Relaxed structures from a DFT study of H on N's site at the threading edge (a-type) dislocation in AlN (P63mc)

They can include metastable forms and reference structures, such as a clean host or a free molecule. Learned potentials proposed many of the starting structures, and made any amorphous part.

The defect in the dipole's cell (Al340HN339), relaxed in r2SCAN:
680
Lattice="26.4386 0 -0.0002 1.6211 26.9622 -0.0001 0 0 9.9566" pbc="T T T"
Al 26.263 19.306 0.017
Al 24.405 21.997 0.1
N 8.982 9.05 1.817
N 19.321 16.447 1.848
N 20.993 19.053 1.834
N 20.094 21.884 1.83
N 22.192 0.137 1.9
N 18.923 0.157 1.899
N 15.601 0.341 1.893
N 25.51 0.269 1.898
N 2.393 0.437 1.895
N 12.278 0.55 1.894
N 5.706 0.602 1.895
N 8.99 0.661 1.896
N 20.571 2.802 1.892
N 23.808 2.823 1.894
N 0.651 2.942 1.894
N 17.331 2.875 1.894
N 3.968 3.112 1.895
N 14.031 3.053 1.894
N 7.327 3.309 1.897
N 10.676 3.282 1.897
N 19.012 5.5 1.889
N 22.188 5.468 1.888
N 25.378 5.519 1.89
N 15.811 5.613 1.893
N 2.17 5.653 1.895
N 12.531 5.83 1.901
N 5.469 5.872 1.903
N 8.989 6.239 1.928
N 20.66 8.175 1.879
N 23.722 8.179 1.879
N 17.618 8.265 1.879
N 26.775 8.278 1.88
N 14.629 8.442 1.876
N 3.335 8.47 1.876
N 11.752 8.721 1.853
N 6.206 8.758 1.852
N 19.211 10.941 1.87
N 22.19 10.876 1.869
N 25.174 10.941 1.871
N 1.681 11.127 1.874
N 16.271 11.118 1.872
N 4.585 11.376 1.869
N 13.369 11.353 1.867
N 7.485 11.614 1.854
N 10.479 11.604 1.853
N 20.719 13.608 1.86
N 23.665 13.596 1.858
N 17.802 13.795 1.867
N 26.584 13.788 1.87
N 3.054 14.028 1.874
N 14.895 14.021 1.87
N 5.984 14.23 1.868
N 11.972 14.224 1.866
N 8.98 14.297 1.865
N 22.197 16.269 1.854
N 25.08 16.43 1.862
N 1.525 16.686 1.875
N 16.423 16.694 1.87
N 4.469 16.873 1.875
N 13.48 16.876 1.871
N 7.467 16.971 1.873
N 10.485 16.972 1.871
N 18.068 19.349 1.87
N 26.254 19.312 1.892
N 2.846 19.503 1.881
N 15.074 19.526 1.874
N 5.901 19.622 1.88
N 12.038 19.633 1.876
N 8.973 19.666 1.878
N 24.279 21.843 1.889
N 16.877 22.111 1.871
N 27.467 22.053 1.885
N 4.22 22.216 1.888
N 7.393 22.308 1.886
N 10.554 22.322 1.884
N 13.711 22.253 1.881
N 22.166 24.37 1.915
N 18.774 24.592 1.892
N 25.567 24.554 1.907
N 2.455 24.735 1.895
N 15.459 24.808 1.889
N 5.734 24.889 1.892
N 12.206 24.941 1.89
N 8.976 24.968 1.891
Al 18.941 1.975 2.472
Al 22.19 1.95 2.473
Al 15.647 2.143 2.471
Al 25.473 2.063 2.475
Al 2.342 2.227 2.475
Al 5.675 2.404 2.473
Al 12.319 2.355 2.472
Al 8.996 2.474 2.472
Al 20.593 4.603 2.473
Al 23.792 4.623 2.474
Al 0.583 4.733 2.476
Al 17.389 4.678 2.473
Al 14.133 4.847 2.476
Al 3.859 4.898 2.478
Al 7.227 5.102 2.494
Al 10.787 5.071 2.498
Al 19.109 7.297 2.475
Al 22.192 7.265 2.475
Al 25.281 7.315 2.477
Al 1.909 7.443 2.48
Al 16.055 7.409 2.478
Al 4.903 7.634 2.482
Al 13.062 7.599 2.48
Al 7.717 7.937 2.49
Al 10.228 7.908 2.485
Al 20.683 9.966 2.473
Al 23.701 9.97 2.473
Al 17.688 10.061 2.474
Al 26.702 10.073 2.475
Al 14.74 10.243 2.473
Al 3.216 10.266 2.475
Al 6.114 10.529 2.472
Al 11.84 10.5 2.469
Al 8.979 10.748 2.469
Al 19.213 12.727 2.469
Al 22.191 12.656 2.468
Al 25.174 12.725 2.47
Al 1.668 12.922 2.472
Al 16.282 12.916 2.469
Al 13.372 13.144 2.47
Al 4.578 13.161 2.474
Al 7.497 13.363 2.474
Al 10.459 13.355 2.473
Al 20.716 15.382 2.458
Al 23.683 15.365 2.453
Al 17.804 15.586 2.467
Al 26.587 15.578 2.469
Al 3.05 15.82 2.477
Al 14.896 15.815 2.47
Al 5.992 16.003 2.476
Al 11.958 15.998 2.473
Al 8.976 16.066 2.474
Al 22.411 18.031 2.485
Al 19.426 18.213 2.451
Al 24.868 18.221 2.502
Al 1.4 18.474 2.47
Al 16.507 18.488 2.468
Al 4.408 18.656 2.474
Al 13.524 18.661 2.47
Al 7.448 18.751 2.473
Al 10.496 18.752 2.472
Al 18.365 21.125 2.458
Al 25.917 21.083 2.483
Al 2.671 21.283 2.472
Al 15.244 21.309 2.462
Al 5.831 21.405 2.471
Al 12.111 21.418 2.468
Al 8.975 21.451 2.47
Al 23.933 23.572 2.487
Al 20.392 23.667 2.462
Al 27.285 23.834 2.472
Al 17.052 23.894 2.463
Al 4.132 24 2.472
Al 13.797 24.043 2.466
Al 7.371 24.097 2.471
Al 10.582 24.112 2.469
Al 22.179 26.222 2.473
Al 25.502 26.346 2.477
Al 18.842 26.397 2.467
Al 2.391 26.522 2.474
Al 15.517 26.605 2.467
Al 5.701 26.681 2.472
Al 12.232 26.741 2.469
Al 8.978 26.767 2.47
Al 21.281 20.7 2.586
N 7.688 7.84 4.34
N 10.261 7.821 4.339
N 8.978 10.718 4.326
N 7.505 13.341 4.349
N 10.45 13.333 4.348
N 20.688 15.345 4.332
N 23.694 15.331 4.33
N 19.336 18.178 4.318
N 18.94 1.992 4.384
N 22.192 1.968 4.385
N 25.473 2.088 4.383
N 15.644 2.169 4.383
N 2.344 2.258 4.384
N 5.679 2.432 4.388
N 12.313 2.382 4.387
N 8.995 2.498 4.387
N 20.594 4.613 4.378
N 23.791 4.636 4.378
N 17.392 4.69 4.379
N 0.579 4.751 4.379
N 3.854 4.92 4.384
N 14.136 4.866 4.382
N 7.239 5.131 4.391
N 10.767 5.106 4.389
N 19.113 7.293 4.368
N 22.192 7.264 4.368
N 25.276 7.314 4.368
N 1.895 7.434 4.367
N 16.068 7.398 4.366
N 4.871 7.607 4.36
N 13.092 7.573 4.36
N 17.681 10.043 4.361
N 20.68 9.954 4.361
N 23.703 9.959 4.361
N 26.708 10.056 4.363
N 3.223 10.243 4.363
N 14.733 10.22 4.361
N 6.119 10.499 4.351
N 11.835 10.471 4.351
N 22.189 12.638 4.353
N 19.197 12.703 4.353
N 25.187 12.702 4.356
N 1.687 12.895 4.362
N 16.263 12.889 4.359
N 4.595 13.137 4.36
N 13.356 13.12 4.358
N 26.613 15.542 4.356
N 17.778 15.554 4.355
N 3.068 15.796 4.366
N 14.878 15.792 4.36
N 6.003 15.987 4.36
N 11.947 15.982 4.358
N 8.976 16.053 4.358
N 22.224 17.966 4.403
N 25.049 18.168 4.436
N 1.472 18.457 4.357
N 16.474 18.471 4.358
N 4.435 18.647 4.367
N 7.456 18.746 4.366
N 10.494 18.747 4.365
N 13.511 18.651 4.363
N 21.259 20.714 4.369
N 18.337 21.134 4.374
N 26.04 21.099 4.385
N 2.7 21.292 4.382
N 15.235 21.314 4.372
N 5.839 21.414 4.377
N 12.11 21.423 4.373
N 8.978 21.458 4.374
N 23.929 23.601 4.403
N 20.377 23.684 4.388
N 17.049 23.917 4.381
N 27.294 23.872 4.39
N 4.136 24.026 4.384
N 7.374 24.116 4.38
N 10.583 24.128 4.378
N 13.797 24.061 4.379
N 22.177 26.235 4.394
N 18.836 26.428 4.383
N 25.501 26.373 4.389
N 2.395 26.558 4.385
N 15.512 26.634 4.382
N 5.706 26.71 4.384
N 8.98 26.79 4.383
N 12.231 26.764 4.382
H 23.586 20.511 4.509
Al 10.674 3.311 4.95
Al 12.541 5.838 4.936
Al 5.453 5.881 4.937
Al 8.981 6.296 4.858
Al 8.981 8.991 4.939
Al 22.196 16.207 4.926
Al 20.842 19.026 4.926
Al 18.023 19.33 4.947
Al 18.92 0.182 4.957
Al 22.196 0.16 4.962
Al 25.513 0.296 4.963
Al 15.595 0.373 4.958
Al 2.396 0.469 4.963
Al 5.708 0.627 4.96
Al 12.274 0.576 4.957
Al 8.989 0.681 4.958
Al 20.573 2.819 4.96
Al 23.811 2.844 4.96
Al 17.33 2.897 4.957
Al 0.651 2.967 4.96
Al 3.967 3.139 4.958
Al 14.029 3.079 4.955
Al 7.326 3.334 4.951
Al 19.017 5.508 4.957
Al 22.19 5.478 4.959
Al 25.374 5.531 4.958
Al 15.82 5.622 4.953
Al 2.159 5.665 4.954
Al 20.661 8.171 4.96
Al 23.722 8.176 4.961
Al 17.62 8.255 4.96
Al 26.773 8.272 4.962
Al 14.634 8.425 4.96
Al 3.329 8.454 4.962
Al 6.21 8.721 4.953
Al 11.748 8.686 4.952
Al 19.204 10.924 4.96
Al 22.191 10.864 4.961
Al 25.181 10.927 4.962
Al 1.692 11.107 4.963
Al 16.259 11.095 4.96
Al 13.356 11.329 4.958
Al 4.597 11.351 4.961
Al 7.495 11.584 4.958
Al 10.466 11.574 4.957
Al 20.708 13.584 4.954
Al 23.674 13.578 4.958
Al 17.785 13.765 4.957
Al 26.602 13.761 4.961
Al 3.07 14.003 4.962
Al 14.877 13.995 4.958
Al 5.998 14.209 4.962
Al 11.956 14.202 4.96
Al 8.979 14.28 4.96
Al 19.303 16.415 4.953
Al 25.088 16.385 4.957
Al 1.536 16.665 4.963
Al 16.405 16.669 4.956
Al 4.481 16.857 4.966
Al 13.466 16.858 4.961
Al 7.471 16.96 4.964
Al 10.48 16.96 4.962
Al 26.378 19.317 4.963
Al 2.884 19.498 4.967
Al 15.056 19.516 4.96
Al 5.914 19.62 4.967
Al 12.032 19.628 4.963
Al 8.975 19.664 4.964
Al 24.4 21.848 5.046
Al 20.029 21.894 4.966
Al 16.854 22.124 4.963
Al 27.511 22.086 4.979
Al 4.233 22.232 4.969
Al 7.397 22.319 4.965
Al 10.553 22.331 4.963
Al 13.704 22.263 4.962
Al 22.172 24.389 4.961
Al 18.766 24.63 4.957
Al 25.573 24.575 4.973
Al 2.46 24.769 4.967
Al 15.454 24.835 4.959
Al 5.737 24.913 4.964
Al 8.977 24.986 4.961
Al 12.203 24.96 4.96
Al 23.562 19 5.127
N 11.752 8.72 6.832
N 6.206 8.758 6.83
N 8.982 9.05 6.795
N 19.207 10.931 6.847
N 22.19 10.867 6.846
N 25.175 10.935 6.849
N 4.585 11.375 6.847
N 13.368 11.352 6.846
N 7.485 11.614 6.832
N 10.479 11.603 6.832
N 20.706 13.577 6.833
N 23.667 13.58 6.837
N 17.797 13.785 6.846
N 26.586 13.781 6.85
N 14.893 14.019 6.849
N 5.984 14.23 6.846
N 11.971 14.223 6.844
N 8.98 14.297 6.843
N 22.178 16.148 6.78
N 19.309 16.434 6.843
N 25.067 16.39 6.836
N 16.413 16.693 6.848
N 13.475 16.877 6.849
N 10.483 16.972 6.85
N 20.799 19.015 6.782
N 18 19.35 6.841
N 26.364 19.337 6.844
N 22.193 0.14 6.878
N 18.923 0.158 6.876
N 15.602 0.34 6.873
N 25.515 0.276 6.875
N 2.395 0.44 6.873
N 5.707 0.603 6.874
N 12.279 0.55 6.873
N 8.991 0.661 6.874
N 20.571 2.802 6.87
N 23.808 2.824 6.872
N 0.653 2.944 6.872
N 17.331 2.875 6.872
N 3.969 3.113 6.873
N 14.031 3.053 6.873
N 7.327 3.31 6.876
N 10.676 3.282 6.875
N 19.012 5.498 6.867
N 22.188 5.467 6.866
N 25.378 5.518 6.868
N 15.81 5.612 6.871
N 2.171 5.653 6.873
N 12.531 5.83 6.879
N 5.47 5.872 6.881
N 8.989 6.239 6.907
N 20.659 8.171 6.857
N 23.723 8.176 6.857
N 17.616 8.261 6.857
N 26.776 8.276 6.858
N 14.628 8.44 6.854
N 3.336 8.469 6.855
N 1.682 11.125 6.853
N 16.269 11.115 6.851
N 3.053 14.027 6.852
N 1.52 16.69 6.857
N 4.47 16.874 6.853
N 7.468 16.971 6.851
N 2.883 19.509 6.859
N 15.048 19.529 6.85
N 5.913 19.624 6.858
N 12.03 19.635 6.854
N 8.974 19.667 6.856
N 20.09 21.875 6.884
N 24.325 21.886 6.872
N 16.877 22.11 6.868
N 27.491 22.069 6.882
N 4.229 22.221 6.869
N 7.396 22.31 6.865
N 10.554 22.323 6.863
N 13.71 22.255 6.863
N 22.171 24.372 6.887
N 18.778 24.592 6.875
N 25.58 24.575 6.883
N 2.46 24.742 6.875
N 15.46 24.809 6.869
N 5.736 24.891 6.871
N 12.206 24.942 6.869
N 8.977 24.969 6.87
N 23.479 19.026 7.033
Al 22.087 17.85 7.345
Al 18.941 1.975 7.449
Al 15.648 2.142 7.45
Al 6.114 10.529 7.45
Al 11.839 10.499 7.448
Al 8.979 10.748 7.447
Al 22.188 12.643 7.445
Al 19.203 12.71 7.448
Al 16.277 12.911 7.448
Al 13.37 13.143 7.448
Al 20.686 15.328 7.447
Al 17.787 15.573 7.444
Al 14.889 15.813 7.448
Al 25.077 18.153 7.4
Al 16.467 18.489 7.446
Al 13.51 18.662 7.449
Al 21.408 20.641 7.365
Al 18.376 21.109 7.438
Al 25.929 21.1 7.425
Al 15.243 21.308 7.444
Al 12.11 21.419 7.447
Al 8.976 21.452 7.45
Al 23.957 23.591 7.435
Al 20.408 23.667 7.441
Al 27.288 23.847 7.447
Al 17.057 23.894 7.443
Al 13.798 24.044 7.446
Al 7.372 24.098 7.45
Al 10.582 24.113 7.448
Al 22.18 26.223 7.444
Al 18.844 26.395 7.447
Al 25.508 26.359 7.449
Al 15.518 26.605 7.447
Al 12.233 26.742 7.448
Al 8.978 26.768 7.449
Al 22.19 1.953 7.45
Al 25.475 2.067 7.452
Al 2.344 2.229 7.453
Al 5.676 2.405 7.452
Al 12.319 2.355 7.45
Al 8.996 2.475 7.451
Al 20.592 4.603 7.451
Al 23.792 4.623 7.452
Al 0.584 4.734 7.454
Al 17.388 4.677 7.451
Al 14.132 4.846 7.454
Al 3.86 4.899 7.457
Al 7.228 5.102 7.473
Al 10.788 5.071 7.477
Al 19.108 7.295 7.454
Al 22.192 7.264 7.453
Al 25.281 7.314 7.455
Al 1.91 7.442 7.459
Al 16.054 7.408 7.456
Al 4.904 7.634 7.46
Al 13.062 7.598 7.458
Al 7.717 7.937 7.469
Al 10.227 7.907 7.463
Al 20.682 9.961 7.451
Al 23.701 9.966 7.452
Al 17.685 10.055 7.452
Al 26.703 10.07 7.455
Al 14.738 10.241 7.451
Al 3.217 10.265 7.454
Al 25.176 12.715 7.451
Al 1.67 12.919 7.454
Al 4.578 13.161 7.452
Al 7.497 13.362 7.453
Al 10.458 13.354 7.452
Al 23.674 15.335 7.453
Al 26.591 15.563 7.457
Al 3.05 15.819 7.452
Al 5.992 16.002 7.454
Al 11.955 15.997 7.451
Al 8.975 16.065 7.453
Al 19.317 18.208 7.456
Al 1.455 18.486 7.465
Al 4.427 18.657 7.456
Al 7.453 18.751 7.453
Al 10.493 18.752 7.451
Al 2.683 21.287 7.451
Al 5.835 21.407 7.451
Al 4.134 24.004 7.45
Al 2.393 26.527 7.452
Al 5.703 26.683 7.45
Al 23.373 19.207 8.995
N 22.163 17.874 9.211
N 21.706 20.627 9.228
N 19.113 7.294 9.346
N 22.192 7.265 9.347
N 25.277 7.315 9.347
N 1.895 7.436 9.345
N 16.068 7.398 9.345
N 4.87 7.609 9.339
N 13.092 7.573 9.338
N 7.687 7.841 9.319
N 10.26 7.821 9.317
N 17.681 10.043 9.34
N 20.68 9.954 9.339
N 23.703 9.96 9.34
N 26.707 10.059 9.342
N 3.219 10.249 9.342
N 14.734 10.221 9.34
N 6.117 10.5 9.329
N 11.835 10.471 9.33
N 8.978 10.718 9.304
N 22.189 12.637 9.33
N 19.196 12.701 9.334
N 25.184 12.707 9.335
N 1.676 12.91 9.342
N 16.265 12.892 9.338
N 4.59 13.14 9.338
N 13.357 13.121 9.337
N 7.503 13.343 9.328
N 10.45 13.334 9.327
N 20.695 15.335 9.324
N 23.682 15.337 9.327
N 17.782 15.56 9.33
N 26.572 15.581 9.34
N 3.053 15.802 9.342
N 14.882 15.795 9.339
N 5.997 15.989 9.339
N 11.948 15.983 9.337
N 8.974 16.054 9.336
N 19.377 18.207 9.338
N 24.945 18.241 9.287
N 16.496 18.475 9.341
N 7.449 18.747 9.347
N 10.495 18.748 9.345
N 13.519 18.652 9.344
N 18.461 21.111 9.35
N 18.938 1.995 9.362
N 22.191 1.975 9.362
N 25.476 2.094 9.361
N 15.646 2.164 9.361
N 2.344 2.257 9.362
N 5.679 2.431 9.366
N 12.315 2.379 9.365
N 8.996 2.496 9.366
N 20.594 4.615 9.356
N 23.792 4.639 9.356
N 17.391 4.69 9.357
N 0.58 4.753 9.357
N 3.854 4.92 9.362
N 14.136 4.864 9.361
N 7.239 5.131 9.37
N 10.768 5.105 9.368
N 1.407 18.473 9.362
N 4.411 18.649 9.35
N 25.904 21.087 9.356
N 2.664 21.289 9.36
N 15.272 21.309 9.353
N 5.828 21.412 9.356
N 12.12 21.422 9.352
N 8.978 21.457 9.353
N 20.434 23.663 9.362
N 23.932 23.664 9.373
N 17.071 23.906 9.358
N 27.278 23.867 9.369
N 4.13 24.022 9.363
N 7.372 24.114 9.359
N 10.585 24.126 9.357
N 13.804 24.057 9.357
N 22.177 26.25 9.37
N 18.847 26.414 9.363
N 25.506 26.394 9.366
N 2.392 26.555 9.365
N 15.518 26.627 9.361
N 5.705 26.708 9.363
N 8.98 26.788 9.362
N 12.233 26.761 9.361
Al 8.98 6.296 9.836
Al 18.921 0.187 9.937
Al 22.196 0.171 9.94
Al 25.517 0.306 9.943
Al 15.6 0.365 9.936
Al 2.395 0.467 9.941
Al 5.707 0.625 9.938
Al 12.277 0.572 9.936
Al 8.99 0.68 9.936
Al 20.572 2.822 9.938
Al 23.812 2.848 9.938
Al 17.33 2.898 9.936
Al 0.653 2.97 9.939
Al 3.967 3.139 9.936
Al 14.03 3.077 9.934
Al 7.326 3.334 9.929
Al 10.675 3.309 9.928
Al 19.016 5.509 9.936
Al 22.19 5.479 9.937
Al 25.375 5.533 9.936
Al 15.82 5.622 9.931
Al 2.16 5.667 9.933
Al 12.542 5.837 9.915
Al 5.453 5.881 9.915
Al 20.661 8.171 9.939
Al 23.723 8.177 9.939
Al 17.62 8.256 9.939
Al 26.773 8.274 9.94
Al 14.634 8.425 9.939
Al 3.327 8.457 9.941
Al 6.21 8.722 9.932
Al 11.748 8.686 9.93
Al 8.981 8.991 9.917
Al 19.203 10.924 9.94
Al 22.191 10.865 9.94
Al 25.18 10.931 9.941
Al 1.687 11.115 9.941
Al 16.26 11.097 9.938
Al 13.356 11.329 9.937
Al 4.596 11.354 9.94
Al 7.494 11.585 9.937
Al 10.466 11.574 9.936
Al 20.709 13.579 9.941
Al 23.671 13.581 9.94
Al 17.787 13.769 9.937
Al 26.586 13.785 9.941
Al 3.065 14.008 9.942
Al 14.878 13.996 9.938
Al 5.995 14.21 9.941
Al 11.956 14.202 9.939
Al 8.978 14.28 9.939
Al 22.196 16.217 9.948
Al 19.311 16.415 9.929
Al 25.036 16.459 9.946
Al 1.52 16.67 9.947
Al 16.41 16.67 9.938
Al 4.471 16.857 9.946
Al 13.468 16.858 9.941
Al 7.467 16.96 9.943
Al 10.48 16.96 9.941
Al 20.948 18.989 9.935
Al 18.054 19.33 9.943
Al 15.071 19.514 9.943
Al 5.901 19.618 9.947
Al 12.037 19.628 9.942
Al 8.972 19.664 9.943
Al 20.21 21.849 9.882
Al 16.915 22.111 9.929
Al 27.469 22.077 9.95
Al 4.215 22.228 9.946
Al 7.392 22.317 9.943
Al 10.557 22.329 9.94
Al 13.723 22.259 9.938
Al 22.18 24.42 9.944
Al 18.786 24.608 9.935
Al 2.455 24.764 9.946
Al 15.464 24.826 9.937
Al 5.734 24.91 9.942
Al 8.977 24.984 9.94
Al 12.207 24.956 9.938
Al 2.849 19.496 9.954
Al 25.583 24.613 9.954
